At the DFT (r2SCAN) level, the (100) surface plane of tetragonal Cs₂CaI₄ in I4/mmm (slab thickness = 12.1 Å) shows a VBM depth below vacuum of 5.8 eV.